{"formula": "ZnScInSSe3", "sg": "No. 1", "xc": "r²SCAN", "theoretical bandgap energy [eV]": 2.31}
{"formula": "TiPtS2Se2", "sg": "No. 164", "case": "at 6 GPa", "xc": "HISS", "theoretical bandgap energy [eV]": 0.00}
{"formula": "Mg2AuAg", "sg": "No. 119", "xc": "GGA-PBEsol", "theoretical bandgap energy [eV]": 0.00}
{"formula": "BaTa2As2O11", "sg": "No. 166", "case": "+2.4% biaxial strain in the (11-20) plane", "xc": "GGA-PBEsol", "theoretical bandgap energy [eV]": 2.69}